Calculations on the reaction SiC* → C* + Si* on Si-terminated MnP-type RhSi(011) (axes b < a < c) with harmonic transition-state theory on rev-vdW-DF2 (remark: this method missed its lab check on barriers; the surface itself rearranges) yield a log10(k1/s⁻¹), forward step, T = 200 °C of 9.5, a log10(k1/s⁻¹), forward step, T = 300 °C of 10.1 and a log10(k1/s⁻¹), forward step, T = 400 °C of 10.5.

Calculations on *CH₂OH → *HCHO + *H on C54-TiSi₂(111) (Si-terminated) with harmonic transition-state theory on rev-vdW-DF2 (remark: this method missed its lab check on barriers) yield a log10(k1/s⁻¹), forward step, T = 200 °C of 6.6, a log10(k1/s⁻¹), forward step, T = 300 °C of 7.6, a log10(k1/s⁻¹), forward step, T = 400 °C of 8.3 and a log₁₀(k_−1/s⁻¹), reverse step, per site with θ = 1 for each reacting adsorbate, T = 300 °C of 2.0.

Calculations on the reaction AlH2(acac)* → AlH(acac)* + H* on Ru(0001) (acac: acetylacetonate) with harmonic transition-state theory on rev-vdW-DF2 (remark: this method missed its lab check on barriers) yield a log10(k1/s⁻¹), forward step, T = 200 °C of 13.0, a log10(k1/s⁻¹), forward step, T = 300 °C of 13.1, a log10(k1/s⁻¹), forward step, T = 400 °C of 13.1, a log₁₀(k_−1/s⁻¹), reverse step, per site with θ = 1 for each reacting adsorbate, T = 300 °C of 12.9 and a log10 of the reactive uptake coefficient per gas-surface collision at T = 300 °C of 0.0.

With harmonic transition-state theory on rev-vdW-DF2, we obtain for the reaction Rh(Cp)* + O* → Rh(cyclo[CCHCHCHCH])* + OH* on Rh(211) (remark: this method missed its lab check on barriers) a log10 of the forward rate constant in s⁻¹ at 200 °C, per site at unit coverages of 1.0, a log10 of the forward rate constant in s⁻¹ at 300 °C, per site at unit coverages of 3.1, a log10 of the forward rate constant in s⁻¹ at 400 °C, per site at unit coverages of 4.6 and a log₁₀(k_−1/s⁻¹), reverse step, per site with θ = 1 for each reacting adsorbate, T = 300 °C of 3.2.